DFT results

[r²SCAN with spin–orbit coupling] Y3GaS6 (yttrium gallium sulfide) in Cmc2_1: valence spin splitting = 1 meV, conduction spin splitting = 0.00 meV
[r²SCAN with spin–orbit coupling] RbHI in C2/m: valence spin splitting = 0.00 meV, valence spin splitting coefficient α = 0.00 eV Å, conduction spin splitting = 0.00 meV, conduction spin splitting coefficient α = 0.00 eV Å
[r²SCAN with spin–orbit coupling] Y2Cr3O12 in Fddd: valence spin splitting = 0.00 meV, valence spin splitting coefficient α = 0.00 eV Å, conduction spin splitting = 0.00 meV, conduction spin splitting coefficient α = 0.00 eV Å
[r²SCAN with spin–orbit coupling] Rb2PbF6 (rubidium hexafluoroplumbate) in P-3m1: valence spin splitting = 0.00 meV, valence spin splitting coefficient α = 0.00 eV Å, conduction spin splitting = 0.00 meV, conduction spin splitting coefficient α = 0.00 eV Å
[r²SCAN with spin–orbit coupling] CaIn2Te4 (calcium indium telluride) in I-4: valence spin splitting = 290 meV, conduction spin splitting = 0.00 meV, conduction spin splitting coefficient α = 0.19 eV Å
[r²SCAN with spin–orbit coupling] C12H13BN8 in P2_1: valence spin splitting = 0.00 meV, conduction spin splitting = 0.00 meV
[r²SCAN with spin–orbit coupling] Y2AgAuS4 (yttrium silver gold sulfide) in P-6m2: valence spin splitting = 0.00 meV, conduction spin splitting = 0.00 meV, conduction spin splitting coefficient α = 0.07 eV Å
[r²SCAN with spin–orbit coupling] NaSrBO3 (sodium strontium orthoborate) in P2_1/c: valence spin splitting = 0.00 meV, valence spin splitting coefficient α = 0.00 eV Å, conduction spin splitting = 0.00 meV, conduction spin splitting coefficient α = 0.00 eV Å
[r²SCAN with spin–orbit coupling] LaNbO4 (lanthanum niobate) in P2/c: valence spin splitting = 0.00 meV, valence spin splitting coefficient α = 0.00 eV Å, conduction spin splitting = 0.00 meV, conduction spin splitting coefficient α = 0.00 eV Å
[r²SCAN with spin–orbit coupling] C8H9NO3 in P2_1: valence spin splitting = 0.00 meV, conduction spin splitting = 0.00 meV
[r²SCAN with spin–orbit coupling] CsRhMo2O8 (cesium rhodium molybdenum oxide) in C2/m: valence spin splitting = 0.00 meV, valence spin splitting coefficient α = 0.00 eV Å, conduction spin splitting = 0.00 meV, conduction spin splitting coefficient α = 0.00 eV Å
[r²SCAN with spin–orbit coupling] ordered Ba0.5Ca0.5TiN2 in P4mm: valence spin splitting = 0.00 meV, conduction spin splitting = 0.00 meV
[r²SCAN with spin–orbit coupling] SrC2 (strontium carbide) in Immm: valence spin splitting = 0.00 meV, valence spin splitting coefficient α = 0.00 eV Å, conduction spin splitting = 0.00 meV, conduction spin splitting coefficient α = 0.00 eV Å
[r²SCAN with spin–orbit coupling] Ag3SbSe3 in P2_1/c: valence spin splitting = 0.00 meV, valence spin splitting coefficient α = 0.00 eV Å, conduction spin splitting = 0.00 meV, conduction spin splitting coefficient α = 0.00 eV Å
[r²SCAN with spin–orbit coupling] K3BSe3 in C2/c: valence spin splitting = 0.00 meV, valence spin splitting coefficient α = 0.00 eV Å, conduction spin splitting = 0.00 meV, conduction spin splitting coefficient α = 0.00 eV Å
[r²SCAN with spin–orbit coupling] BaAgBiS3 (barium silver bismuth sulfide) in P2_1/m: valence spin splitting = 0.00 meV, valence spin splitting coefficient α = 0.00 eV Å, conduction spin splitting = 0.00 meV, conduction spin splitting coefficient α = 0.00 eV Å
[r²SCAN with spin–orbit coupling] C12H14Cl4N4O2Pt in P-1: valence spin splitting = 0.00 meV, valence spin splitting coefficient α = 0.00 eV Å, conduction spin splitting = 0.00 meV, conduction spin splitting coefficient α = 0.00 eV Å
[r²SCAN with spin–orbit coupling] Hf3TiS8 in R-3m: valence spin splitting = 0.00 meV, valence spin splitting coefficient α = 0.00 eV Å, conduction spin splitting = 0.00 meV, conduction spin splitting coefficient α = 0.00 eV Å
[r²SCAN with spin–orbit coupling] CsMnZr6I14 (cesium manganese zirconium iodide) in Cmce: valence spin splitting = 0.00 meV, valence spin splitting coefficient α = 0.00 eV Å, conduction spin splitting = 0.00 meV, conduction spin splitting coefficient α = 0.00 eV Å
[r²SCAN with spin–orbit coupling] BiMgVO5 (bismuth magnesium vanadium oxide) in P2_1/c: valence spin splitting = 0.00 meV, valence spin splitting coefficient α = 0.00 eV Å, conduction spin splitting = 0.00 meV, conduction spin splitting coefficient α = 0.00 eV Å
[r²SCAN with spin–orbit coupling] C3H14F5N in P-1: valence spin splitting = 0.00 meV, valence spin splitting coefficient α = 0.00 eV Å, conduction spin splitting = 0.00 meV, conduction spin splitting coefficient α = 0.00 eV Å
[r²SCAN with spin–orbit coupling] Cs2BaSn2Se4 (cesium barium tin selenide) in C2/m: valence spin splitting = 0.00 meV, valence spin splitting coefficient α = 0.00 eV Å, conduction spin splitting = 0.00 meV, conduction spin splitting coefficient α = 0.00 eV Å
[r²SCAN with spin–orbit coupling] Na2AgAs (sodium silver arsenide) in Cmcm: valence spin splitting = 0.00 meV, valence spin splitting coefficient α = 0.00 eV Å, conduction spin splitting = 0.00 meV, conduction spin splitting coefficient α = 0.00 eV Å
[r²SCAN with spin–orbit coupling] Sr3AcRhO6 (strontium actinium rhodium oxide) in R-3c: valence spin splitting = 0.00 meV, valence spin splitting coefficient α = 0.00 eV Å, conduction spin splitting = 0.00 meV, conduction spin splitting coefficient α = 0.00 eV Å